First-principles data

Within PBEsol on rescaled r2SCAN geometries, a free-standing 0.67 nm thick (010) film of NiSi in Pnma (4 atomic layers, with 3.5 O atoms/nm² adsorbed in an ordered layer on the top face) (remark: not checked against measurements) is found to have an E_ads per O atom (vs. ½ O2, negative = exothermic, ZPE excluded) of -3.62 eV.
the gas-phase dissociative ionization e⁻ + Rh(MeCp)(C2H4) → Rh(MeCp)⁺ + C2H4 + 2 e⁻ was studied in B2GP-PLYP-D3(BJ)//ωB97X-D3(BJ) (remark: not checked against measurements), where its thermochemical threshold at 0 K equals 8.43 eV.
Within ωB97M-V//ωB97X-D3(BJ), the gas-phase dissociation BH2(SiMe3)⁻ → BH2⁻ + SiMe3 (remark: not checked against measurements; a ground state's spin is unsure) is found to have a dissociation energy D_0 of 4.15 eV.
A Ga atom (neighbours O at 1.87, 1.89 and 1.90 Å; H at 1.55 Å; nearest metal In at 3.02 Å; 1.55 Å from the defect) at interstitial H (charge -1; as H on metal; nearest metals Ga at 1.5 Å, In at 3.0 Å, In at 3.0 Å, Ga at 3.1 Å and Ga at 3.2 Å) in amorphous oxide of In and Ga in the atomic ratio 1:2 was studied in LAK ΔSCF on r2SCAN geometries (remark: not checked against measurements; a learned potential made the glass; usually not the lowest form at this charge; without the cell's charged background, about 0.2 eV higher per unit of positive charge), where its XPS chemical shift ΔEb of the Ga 2p level relative to its mean in the defect-free film equals 0.01 eV.
MoCl5 adsorbed on β-Si3N4(0001) with 6.0 F and 6.0 NH per nm² (coverage 0.67 per nm², intact) was studied in rev-vdW-DF2//r2SCAN+rVV10 (remark: not checked against measurements), where its electronic adsorption energy ΔE_ads, exothermic negative equals -0.48 eV.
Within ωB97M-V/C-PCM//B3LYP-D4, the aqueous hydrolysis of the silicon model compound Si(SiH3)3-SiH3 at the Si-Si bond (3 further explicit waters, in pure water, direct path with no adduct) (remark: this method missed its lab check; in ωB97M-V/SMD it lies below a neighboring minimum, so is no barrier from that side) is found to have a G(TS2, 2 H transfers) − G(separated reactants) at 25 °C of 151.5 kJ mol⁻¹.
Within HSE06 on r2SCAN geometries, an In atom (neighbours O at 2.05, 2.09, 2.17, 2.17 and 2.28 Å; nearest metal In at 2.92 Å; 2.22 Å from the defect) at an O vacancy (charge +1; the missing O was bonded to 3 In; nearest metals In at 2.0 Å, In at 2.2 Å, In at 2.8 Å, Ga at 3.3 Å and Ga at 3.9 Å) in amorphous 1:2:1 indium-gallium-zinc oxide (remark: a learned potential made the glass; this form is never the stable one in HSE06) is found to have a l = 0 component of the spin population in the atom's PAW augmentation sphere of 0.041 electrons, a p-projected spin density integrated over the atomic PAW sphere of 0.040 electrons and a d-orbital spin population in the atom's PAW sphere of 0.012 electrons.
the gas-phase electron-impact dissociative ionization Co(SiCl3)(CO) + e⁻ → Co(SiCl3)⁺ (rearranged) + CO + 2e⁻ was studied in ωB97M-V//ωB97X-D3(BJ) (remark: not checked against measurements; a ground state's spin is unsure), where its thermochemical threshold at 0 K equals 9.26 eV.
Within r2SCAN+rVV10, one NH3 molecule in a-SiO2 with OH:Si = 1:6 (Si36O75H6 cell) (at one cell's bottleneck, in a ring of 10 Si and 10 O atoms, centred 2.37 Å from the nearest atom of the undisturbed glass, closest contact H to O 1.88 Å, at the transition state) (remark: the glass is a bond-switching model; a lower path may be missing) is found to have a highest harmonic frequency of the guest (host atoms fixed) of 3580 cm⁻¹, a 2nd largest harmonic wavenumber of the guest species with the host immobilized of 3550 cm⁻¹, a 3rd highest guest harmonic frequency in the frozen-host approximation of 3460 cm⁻¹, a 4th highest harmonic frequency of the guest (host atoms fixed) of 1670 cm⁻¹, a 5th highest harmonic frequency of the guest (host atoms fixed) of 1650 cm⁻¹ and a 6th highest harmonic frequency of the guest (host atoms fixed) of 1180 cm⁻¹.
Within r2SCAN meta-GGA, an O atom (neighbours Ga at 1.82 Å (which has 3 O), Ga at 1.88 Å (4 O), In at 2.21 Å (5 O); 2.78 Å from the defect) at an O vacancy (charge +1; the missing O was bonded to 2 In and 1 Ga; nearest metals Ga at 1.9 Å, In at 2.0 Å, In at 2.5 Å, Ga at 3.3 Å and In at 3.7 Å) in InGaZnO4 in a low-density amorphous state at 4.75 g/cm³ (remark: not checked against measurements; a learned potential made the glass; this form is never the stable one in HSE06) is found to have a ¹⁷O a_iso of -35.7 MHz, a ¹⁷O hyperfine coupling Axx (smallest-magnitude principal value) of -23.0 MHz, an intermediate-magnitude principal value of the ¹⁷O hyperfine tensor of -23.5 MHz and a principal ¹⁷O HFCC (largest in magnitude) of -60.5 MHz.
The reaction O-H* + HfCl4 → O-HfCl3* + HCl at a full inhibitor layer of bis(dimethylamino)dimethylsilane (bound by SiMe2(NMe2)2 + H* → SiC4H12N* + C2H7N; 1.7 per nm²), less one molecule per cell, on amorphous HfO2 with 6.7 OH/nm² (1.19 nm² cell) was studied in ωB97M-V//r2SCAN+rVV10 (remark: not checked against measurements; from a constrained structure, not a true saddle; one patch of a glass that a learned potential made; the true top may be higher), where its transition-state energy relative to the separated reactants equals -1.26 eV, its activation energy from the adsorbed state equals 0.96 eV and its change in transition-state energy due to the inhibitor (inhibited − uninhibited, most favorable site on each) equals 0.34 eV.
Within r2SCAN meta-GGA, the Si_Ga–H_i center in CuAu-I ordered InGaAs2 (In and Ga in alternate (001) planes (the real alloy is mostly random), charge 0, Cs symmetry, local vibrational mode: the 5th highest of 5, an asymmetric As-Si-As stretch) is found to have a change in harmonic wavenumber when the defect's silicon-28 atom is replaced by silicon-30 of -10.3 cm⁻¹.